Crystal; Space group; Case; Functional; Remark; Highest phonon wavenumber at q = 0 (without LO–TO splitting) [1/cm]
monoclinic Zn₂LaGe₂; C2/m, #12; -; PBEsol; without LO-TO splitting; 204
CaMgSeS; Amm2; -3.6% uniaxial strain along [010]; MACE-MPA-0 (machine-learned potential); without LO-TO splitting; 325
Ti2Au; I4/mmm; -; PET-OMat-S (machine-learned potential); without LO-TO splitting; 294
MnNiO2; Cmmm; at 8 GPa; rigid-ion Morse (force field); without LO-TO splitting; 733
triclinic SnAlNaTeSe₃; P1, #1; at 2 GPa; PBEsol; without LO-TO splitting; 385
In2Al2NP3; Pmm2; -; r²SCAN; without LO-TO splitting; 646
cubic GaNiPdTi; F4̄3m, #216; -; PBEsol; without LO-TO splitting; 227
triclinic ZnCdMgSe₃; P1, #1; -; PBEsol; without LO-TO splitting; 288
rhombohedral Bi₄SeTe₅; R3̄m, #166; uniaxial strain ε = -0.8% along [11̄00]; r²SCAN+rVV10; without LO-TO splitting; 154
monoclinic NbGaO₄; C2/m, #12; biaxially strained by -0.75% in the (001) plane; PBEsol; without LO-TO splitting; 905
monoclinic BaGe₂O₅; C2/c, #15; -; HSE06; without LO-TO splitting; 839
trigonal CuCo₂Ni₃; P3̄m1, #164; -; r²SCAN; without LO-TO splitting; 276
tetragonal VTaSi₂P₂; P4mm, #99; cell parameters taken from TaVSi₂As₂; HSE06; without LO-TO splitting; 454
rhombohedral GeSiC₂; R3m, #160; -; PBEsol; without LO-TO splitting; 927
trigonal Nb₂Ta₄C₃; P31m, #157; -; PBEsol; without LO-TO splitting; 676
orthorhombic ZrLi₂K₂Te₄; C222, #21; -; PET-OMat-S+D3(BJ) (machine-learned potential); without LO-TO splitting; 393
NbMnRu2; P4/mmm; -; r²SCAN; without LO-TO splitting; 260
trigonal B₂NP; P3m1, #156; -; optB88-vdW; without LO-TO splitting; 959
cubic AlIrRuHf; F4̄3m, #216; uniaxial strain ε = +1% along [111]; vdW-DF2; without LO-TO splitting; 243
K2Na2TiTe4; C222; -; r²SCAN; without LO-TO splitting; 288
monoclinic GaSCl; P2₁/m, #11; -; rVV10; without LO-TO splitting; 412
orthorhombic SnO; Pmn2₁, #31; shear strain of +2.25% between the [100] and [010] directions; r²SCAN+rVV10; without LO-TO splitting; 527
monoclinic Ge₄SSeTe₂; Pm, #6; -; rVV10; without LO-TO splitting; 275
cubic SnMoTi₆; Pm3̄, #200; -; HSE06; without LO-TO splitting; 313